When rock salt PbSe in Fm3̄m, No. 225 is calculated with r2SCAN+rVV10, the ΔEf is -0.7 eV atom⁻¹. In the lab, it shows a formation enthalpy of -102.9 kJ/mol, or -0.5332 eV/atom (298 K).

When Al₂CoSi in Cmcm, No. 63 is calculated with r²SCAN, the ΔEf is -0.3 eV atom⁻¹.

We ran r²SCAN on ScMg₃N₃ in R3̄, No. 148 and found that its ΔEf is -1.1 eV atom⁻¹.

We ran r2SCAN+rVV10 on Cu₃Ge₂Sb₅ in I4̄m2, No. 119 and found that its ΔEf is 0.2 eV atom⁻¹.

When WTiZrS₇ in P1̄, No. 2 is calculated with r2SCAN+rVV10, the ΔEf is -1.2 eV atom⁻¹.

We ran r²SCAN on InPt₄Y in Cmmm, No. 65 and found that its ΔEf is -0.8 eV atom⁻¹.

We ran r²SCAN on NiMnSc₆ in Imm2, No. 44 (spin polarization neglected) and found that its ΔEf is 0.0 eV atom⁻¹.

When SnInSiSb in Pm, No. 6 is calculated with r2SCAN+rVV10, the ΔEf is 0.0 eV atom⁻¹.

When Pd₃Ni₂B in P4₃32, No. 212 is calculated with r²SCAN, the ΔEf is 0.0 eV atom⁻¹.

We ran r²SCAN on Os₆Fe₁₂ScY₅B₁₂ in R3̄m, No. 166 and found that its ΔEf is -0.3 eV atom⁻¹.

We ran r²SCAN on Mo₂BaO₆ in Pnma, No. 62 and found that its ΔEf is -2.5 eV atom⁻¹.

When VSn₂O₄F in P2/m, No. 10 is calculated with r2SCAN+rVV10, the ΔEf is -2.2 eV atom⁻¹.

When Y4AgGa3 in P-1 is calculated with r²SCAN, the ΔEf is -0.6 eV atom⁻¹.

We ran r²SCAN on InNiLa₃S₇ in P6₃, No. 173 and found that its ΔEf is -1.7 eV atom⁻¹.

We ran r²SCAN on AlPd₂Na in P4/mmm, No. 123 and found that its ΔEf is -0.6 eV atom⁻¹.

We ran r2SCAN+rVV10 on Co3Ag3Sb4 in P1 and found that its ΔEf is 0.0 eV atom⁻¹.